DFT results

Task: estimate the harmonic transition-state theory on r2SCAN+rVV10//rev-vdW-DF2 result for Mo((CH3)3CN)2(N(CH3)2)2* → Mo((CH3)3CN)2(CH3NCH2)(N(CH3)2)* + H* on Mo(321) at an O precoverage of 7.8 nm⁻² (slab area 1.67 × 10⁻¹⁴ cm² per cell) (remark: the same calculation in rev-vdW-DF2 missed its lab check on clean surfaces' barriers; the layer rearranges into a higher form than its reference, and a lower one may exist; it may split as it lands; may be too fast, as any rise to the separated fragments isn't counted).
Answer: log10 k_fwd (s⁻¹) at 200 °C 6.3, log10 k_fwd (s⁻¹) at 300 °C 7.5 and log10 k_fwd (s⁻¹) at 400 °C 8.4

Task: estimate the harmonic transition-state theory on r2SCAN+rVV10//rev-vdW-DF2 result for the reaction AlHF2* → AlHF* + F* on Ir(111) (remark: the same calculation in rev-vdW-DF2 missed its lab check on barriers; a bond is so stretched that an adsorbate may be little more than its pieces; no saddle was found on the path).
Answer: log10 k_fwd (s⁻¹) at 200 °C 0.9, log10 k_fwd (s⁻¹) at 300 °C 3.1 and log10 k_fwd (s⁻¹) at 400 °C 4.6

Q: What does harmonic transition-state theory on optB88-vdW//rev-vdW-DF2 give for the reaction Si3H8* → SiH3SiH2SiH2* + H* on Si-terminated TaSi2(10-12) precovered with 3.9 N(CH3)2 per nm² (1.53 nm² cell) (remark: the same calculation in rev-vdW-DF2 missed its lab check on clean surfaces' barriers; an adsorbed state may be short-lived; it may split as it lands; the surface itself rearranges; the layer rearranges into a higher form than its reference, and a lower one may exist)?
A: The log10 k_fwd (s⁻¹) at 200 °C is 1.7, the log10 k_fwd (s⁻¹) at 300 °C is 3.1 and the log10 k_fwd (s⁻¹) at 400 °C is 4.0.

Task: estimate the harmonic transition-state theory on RPBE//rev-vdW-DF2 result for Al(N(CH3)2)3I* → Al(N(CH3)2)3* + I* on the Al/Cu-terminated η2-CuAl(001) surface (axis setting b < c < a).
Answer: log10 k_fwd (s⁻¹) at 200 °C 8.1, log10 k_fwd (s⁻¹) at 300 °C 9.1, log10 k_fwd (s⁻¹) at 400 °C 9.8 and base-10 logarithm of the per-site reverse rate constant in s⁻¹ at 300 °C and unit coverages 2.5

Q: What does harmonic transition-state theory on r2SCAN+rVV10//rev-vdW-DF2 give for the surface reaction Al(C2H5)2Cl_ads → Al(C2H5)Cl_ads + C2H5_ads on NiAl(100), Al termination (remark: the same calculation in rev-vdW-DF2 missed its lab check on barriers)?
A: The log10 k_fwd (s⁻¹) at 200 °C is 10.7, the log10 k_fwd (s⁻¹) at 300 °C is 11.1, the log10 k_fwd (s⁻¹) at 400 °C is 11.3, the base-10 logarithm of the per-site reverse rate constant in s⁻¹ at 300 °C and unit coverages is 6.2 and the log10 of the reaction probability per gas-surface collision at 300 °C is 0.0.

Task: estimate the harmonic transition-state theory on r2SCAN+rVV10//rev-vdW-DF2 result for the reaction Al(CH3)2Cl* → Al(CH3)2* + Cl* on Al-terminated γ-TiAl(110) precovered with 6.6 I per nm² (slab area 1.37 × 10⁻¹⁴ cm² per cell) (remark: the same calculation in rev-vdW-DF2 missed its lab check on clean surfaces' barriers; the surface itself rearranges; the layer rearranges into a higher form than its reference, and a lower one may exist; an adsorbed state may be short-lived; may include a further rebuilding of the surface; the slab's lower magnetic state isn't used; may be too fast, as any rise to the separated fragments isn't counted).
Answer: log10 k_fwd (s⁻¹) at 200 °C 3.9, log10 k_fwd (s⁻¹) at 300 °C 5.3 and log10 k_fwd (s⁻¹) at 400 °C 6.3

Task: estimate the harmonic transition-state theory on r2SCAN+rVV10//rev-vdW-DF2 result for the reaction Mo(CO)3* → Mo(CO)2* + CO* on Mo/Si-terminated tetragonal MoSi2(110) (remark: the same calculation in rev-vdW-DF2 missed its lab check on barriers; no saddle, and the path may rise further).
Answer: log10 k_fwd (s⁻¹) at 200 °C 6.8, log10 k_fwd (s⁻¹) at 300 °C 8.1, log10 k_fwd (s⁻¹) at 400 °C 9.0 and base-10 logarithm of the per-site reverse rate constant in s⁻¹ at 300 °C and unit coverages 3.0

Task: estimate the harmonic transition-state theory on RPBE//rev-vdW-DF2 result for the reaction SiI2N(CH3)2* → SiIN(CH3)2* + I* on Si-terminated Mo5Si3(110).
Answer: log10 k_fwd (s⁻¹) at 200 °C 11.8, log10 k_fwd (s⁻¹) at 300 °C 12.0, log10 k_fwd (s⁻¹) at 400 °C 12.1 and base-10 logarithm of the per-site reverse rate constant in s⁻¹ at 300 °C and unit coverages 0.5

Task: estimate the harmonic transition-state theory on optB88-vdW//rev-vdW-DF2 result for the reaction Rh(EtCp)(cod)* → Rh(cyclo[CCH2CH2CHCHCH2CH2CH])(EtCp)* + H* on Rh(100) (cod: 1,5-cyclooctadiene) (remark: the same calculation in rev-vdW-DF2 missed its lab check on barriers; an adsorbed state has a lower form, perhaps behind a barrier; the path may rise further; only an estimate, as no saddle converged; further bonds break past the saddle).
Answer: log10 k_fwd (s⁻¹) at 200 °C 11.1, log10 k_fwd (s⁻¹) at 300 °C 11.3 and log10 k_fwd (s⁻¹) at 400 °C 11.5

Q: What does harmonic transition-state theory on optB88-vdW//rev-vdW-DF2 give for the reaction Ru(cymene)(tmm)* → Ru(tmm)* + cymene* on Ru(0001) precovered with 3.8 NH per nm² (1.59 nm² cell, cymene: p-cymene, tmm: trimethylenemethane) (remark: the same calculation in rev-vdW-DF2 missed its lab check on clean surfaces' barriers; the path may rise further; only an estimate, as no saddle converged; may be too fast, as any rise to the separated fragments isn't counted)?
A: The log10 k_fwd (s⁻¹) at 200 °C is 2.2, the log10 k_fwd (s⁻¹) at 300 °C is 4.3 and the log10 k_fwd (s⁻¹) at 400 °C is 5.7.

Task: estimate the harmonic transition-state theory on rev-vdW-DF2 result for the reaction SiHCl3* → SiCl3* + H* on Ni-terminated δ-Ni2Si(100) (axes b < a < c) precovered with 5.7 CO per nm² (1.05 nm² cell) (remark: this method missed its lab check on clean surfaces' barriers; the layer rearranges into a higher form than its reference, and a lower one may exist; it may split as it lands; may be too fast, as any rise to the separated fragments isn't counted).
Answer: log10 k_fwd (s⁻¹) at 200 °C 12.1, log10 k_fwd (s⁻¹) at 300 °C 12.4 and log10 k_fwd (s⁻¹) at 400 °C 12.5

Q: What does harmonic transition-state theory on RPBE//rev-vdW-DF2 give for SiH3CH3* → SiH2CH3* + H* on Co-precovered, Si-terminated CoSi2(111) (5.4 Co/nm²) (slab area 1.12 × 10⁻¹⁴ cm² per cell) (remark: an adsorbed state may be short-lived; it may split as it lands; the saddle has no imaginary mode on a rigid slab)?
A: The log10 k_fwd (s⁻¹) at 200 °C is 12.5, the log10 k_fwd (s⁻¹) at 300 °C is 12.5 and the log10 k_fwd (s⁻¹) at 400 °C is 12.6.

Task: estimate the harmonic transition-state theory on r2SCAN+rVV10//rev-vdW-DF2 result for PF* → F* + P* on Pt(111) (remark: the same calculation in rev-vdW-DF2 missed its lab check on barriers).
Answer: log10 k_fwd (s⁻¹) at 200 °C -3.4, log10 k_fwd (s⁻¹) at 300 °C -0.5, log10 k_fwd (s⁻¹) at 400 °C 1.5 and base-10 logarithm of the per-site reverse rate constant in s⁻¹ at 300 °C and unit coverages 10.1

Task: estimate the harmonic transition-state theory on r2SCAN+rVV10//rev-vdW-DF2 result for the reaction Co(CH3CH(CH2)CH3)(tmeda)Cl* → Co(tmeda)Cl* + CH3CH(CH2)CH3* on Al/Co-terminated CoAl(110) (tmeda: tetramethylethylenediamine) (remark: the same calculation in rev-vdW-DF2 missed its lab check on barriers; a bond is so stretched that an adsorbate may be little more than its pieces; the energy of spin polarization is rev-vdW-DF2's; may be too high, as its change with spin is borrowed; no saddle was found on the path; the slab's lower magnetic state isn't used; further bonds break past the saddle).
Answer: log10 k_fwd (s⁻¹) at 200 °C 13.0, log10 k_fwd (s⁻¹) at 300 °C 13.1 and log10 k_fwd (s⁻¹) at 400 °C 13.1

Q: What does harmonic transition-state theory on optB88-vdW//rev-vdW-DF2 give for F transfer from Al(CH3CH(CH2)CH3)3F* to the Al/Ru-terminated RuAl(110) surface to give Al(CH3CH(CH2)CH3)3* and F* (remark: the same calculation in rev-vdW-DF2 missed its lab check on barriers)?
A: The log10 k_fwd (s⁻¹) at 200 °C is 4.5, the log10 k_fwd (s⁻¹) at 300 °C is 5.9, the log10 k_fwd (s⁻¹) at 400 °C is 6.8 and the base-10 logarithm of the per-site reverse rate constant in s⁻¹ at 300 °C and unit coverages is 5.1.

Task: estimate the harmonic transition-state theory on optB88-vdW//rev-vdW-DF2 result for adsorbed CH3CH2CHC → adsorbed CH3CHCHC + adsorbed H on θ-CuAl2(101) with Al/Cu termination (remark: the same calculation in rev-vdW-DF2 missed its lab check on barriers).
Answer: log10 k_fwd (s⁻¹) at 200 °C 2.3, log10 k_fwd (s⁻¹) at 300 °C 4.2, log10 k_fwd (s⁻¹) at 400 °C 5.5 and base-10 logarithm of the per-site reverse rate constant in s⁻¹ at 300 °C and unit coverages 6.6

Q: What does harmonic transition-state theory on RPBE//rev-vdW-DF2 give for dissociation of adsorbed Si2Cl6 into 2 adsorbed SiCl3 on the Si-terminated NiSi2(111) surface precovered with 7.8 Cl per nm² (slab area 1.15 × 10⁻¹⁴ cm² per cell) (remark: only an estimate, as no saddle converged; may be too fast, as any rise to the separated fragments isn't counted; the reactant is unbound in this method, so this means little)?
A: The log10 k_fwd (s⁻¹) at 200 °C is -13.4, the log10 k_fwd (s⁻¹) at 300 °C is -8.6 and the log10 k_fwd (s⁻¹) at 400 °C is -5.2.

Task: estimate the harmonic transition-state theory on rev-vdW-DF2 result for the reaction SiH4* → SiH3* + H* on Si-terminated Mo3Si(110) precovered with 3.7 N(CH3)2 per nm² (slab area 1.35 × 10⁻¹⁴ cm² per cell) (remark: this method missed its lab check on clean surfaces' barriers; the layer rearranges into a higher form than its reference, and a lower one may exist; the search may have missed a lower arrangement of the layer).
Answer: log10 k_fwd (s⁻¹) at 200 °C 10.1, log10 k_fwd (s⁻¹) at 300 °C 10.7, log10 k_fwd (s⁻¹) at 400 °C 11.1, base-10 logarithm of the per-site reverse rate constant in s⁻¹ at 300 °C and unit coverages 13.1 and base-10 logarithm of the reaction probability per incident gas molecule at 300 °C, if not blocked by the layer 0.0

Q: What does harmonic transition-state theory on r2SCAN+rVV10//rev-vdW-DF2 give for scission of surface-bound SiF2CH3 into surface-bound CH3 and SiF2 on the Si/Ti termination of Ti5Si3(0001) (remark: the same calculation in rev-vdW-DF2 missed its lab check on barriers; run without spin, with rev-vdW-DF2's change with spin added; the program warned about an electronic state)?
A: The log10 k_fwd (s⁻¹) at 200 °C is -4.7, the log10 k_fwd (s⁻¹) at 300 °C is -1.5, the log10 k_fwd (s⁻¹) at 400 °C is 0.7 and the base-10 logarithm of the per-site reverse rate constant in s⁻¹ at 300 °C and unit coverages is -3.4.

Task: estimate the harmonic transition-state theory on rev-vdW-DF2 result for the reaction Si2H6* → 2 SiH3* on Si-terminated NbSi2(10-12) precovered with 13.7 Si per nm² (1.53 nm² cell) (remark: this method missed its lab check on clean surfaces' barriers; the layer has a lower arrangement that the search missed).
Answer: log10 k_fwd (s⁻¹) at 200 °C 1.8, log10 k_fwd (s⁻¹) at 300 °C 3.6, log10 k_fwd (s⁻¹) at 400 °C 4.8, base-10 logarithm of the per-site reverse rate constant in s⁻¹ at 300 °C and unit coverages -4.9 and log10 of the reaction probability per gas-surface collision at 300 °C -7.8

Q: What does harmonic transition-state theory on optB88-vdW//rev-vdW-DF2 give for Al(N(CH3)2)3Br(a) → Al(N(CH3)2)2Br(a) + N(CH3)2(a) on Al-terminated D0_23-type ZrAl3(110) (remark: the same calculation in rev-vdW-DF2 missed its lab check on barriers)?
A: The log10 k_fwd (s⁻¹) at 200 °C is 9.2, the log10 k_fwd (s⁻¹) at 300 °C is 9.8, the log10 k_fwd (s⁻¹) at 400 °C is 10.2 and the base-10 logarithm of the per-site reverse rate constant in s⁻¹ at 300 °C and unit coverages is -1.1.

Task: estimate the harmonic transition-state theory on rev-vdW-DF2 result for Al(CH3CH(CH2)CH3)* decomposition to Al* and CH3CH(CH2)CH3* on aluminum-terminated Ni2Al3(10-11) (remark: this method missed its lab check on barriers).
Answer: log10 k_fwd (s⁻¹) at 200 °C 3.9, log10 k_fwd (s⁻¹) at 300 °C 5.4, log10 k_fwd (s⁻¹) at 400 °C 6.6 and base-10 logarithm of the per-site reverse rate constant in s⁻¹ at 300 °C and unit coverages 3.1

Q: What does harmonic transition-state theory on RPBE//rev-vdW-DF2 give for the reaction Ti(N(CH3)2)3(Cp)* + H* → Ti(N(CH3)2)3* + CpH* on Si/Ti-terminated C54-TiSi2(131) (axes a < b < c) (remark: an adsorbate's ring lies on the surface, and has nearly left its metal; only an estimate, as no saddle converged)?
A: The log₁₀(k1/s⁻¹), forward step, per site with θ = 1 for each adsorbed reactant, T = 200 °C is 8.0, the log₁₀(k1/s⁻¹), forward step, per site with θ = 1 for each adsorbed reactant, T = 300 °C is 8.7 and the log₁₀(k1/s⁻¹), forward step, per site with θ = 1 for each adsorbed reactant, T = 400 °C is 9.2.

Task: estimate the harmonic transition-state theory on optB88-vdW//rev-vdW-DF2 result for cleavage of Si3H8* into SiH3SiHSiH3* and H* on CsCl-structured RuSi(110) with Ru/Si termination and 12.3 preadsorbed O per nm² (slab area 0.97 × 10⁻¹⁴ cm² per cell) (remark: the same calculation in rev-vdW-DF2 missed its lab check on clean surfaces' barriers; the surface itself rearranges; the layer rearranges into a lower form than its reference; an adsorbed state may be short-lived; it may split as it lands; the layer has a lower arrangement that the search missed; the barrier may be too high, as the path starts above the reactants' lowest state; counts from the reactant's rearranged layer; the top may be too high, as its layer is in a higher form than the reactant's; the search may have missed a lower arrangement of the layer; may include a further rebuilding of the surface; a lower path, on which other bonds change too, may exist).
Answer: log10 k_fwd (s⁻¹) at 200 °C 3.4, log10 k_fwd (s⁻¹) at 300 °C 4.9 and log10 k_fwd (s⁻¹) at 400 °C 5.9

Q: What does harmonic transition-state theory on RPBE//rev-vdW-DF2 give for the elementary reaction in which adsorbed [CH3][N]1[Si]2[N]([CH3])[C]12[CH3] forms adsorbed cyclo[C(CH3)(NCH3)N(CH3)Si] on Ni(111) (remark: further bonds break past the saddle)?
A: The log10 k_fwd (s⁻¹) at 200 °C is -5.8, the log10 k_fwd (s⁻¹) at 300 °C is -3.0 and the log10 k_fwd (s⁻¹) at 400 °C is -1.0.

Task: estimate the harmonic transition-state theory on rev-vdW-DF2 result for the reaction CoCp(CO)2* → Co(cyclo[CCHCHCHCH])(CO)2* + H* on Co/Si-terminated CoSi(100) precovered with 1.9 (Cp) per nm² (slab area 1.56 × 10⁻¹⁴ cm² per cell) (remark: this method missed its lab check on clean surfaces' barriers; an adsorbed state may be short-lived; may be too fast, as any rise to the separated fragments isn't counted).
Answer: log10 k_fwd (s⁻¹) at 200 °C 11.2, log10 k_fwd (s⁻¹) at 300 °C 11.6 and log10 k_fwd (s⁻¹) at 400 °C 11.9

Q: What does harmonic transition-state theory on optB88-vdW//rev-vdW-DF2 give for the reaction NiCp2* → Ni(cyclo[CCHCHCHCH])(Cp)* + H* on Ni/Si-terminated NiSi(111) precovered with 3.9 I per nm² (slab area 1.54 × 10⁻¹⁴ cm² per cell) (remark: the same calculation in rev-vdW-DF2 missed its lab check on clean surfaces' barriers; may be too fast, as any rise to the separated fragments isn't counted)?
A: The log10 k_fwd (s⁻¹) at 200 °C is 4.9, the log10 k_fwd (s⁻¹) at 300 °C is 6.5 and the log10 k_fwd (s⁻¹) at 400 °C is 7.6.

Q: What does harmonic transition-state theory on r2SCAN+rVV10//rev-vdW-DF2 give for the reaction Mo(NH)I3* → MoNI3* + H* on Mo/N-terminated β-Mo2N(001) (remark: the same calculation in rev-vdW-DF2 missed its lab check on barriers; the program warned about an electronic state; further bonds break past the saddle)?
A: The log10 k_fwd (s⁻¹) at 200 °C is 3.5, the log10 k_fwd (s⁻¹) at 300 °C is 5.2, the log10 k_fwd (s⁻¹) at 400 °C is 6.4 and the base-10 logarithm of the per-site reverse rate constant in s⁻¹ at 300 °C and unit coverages is 1.7.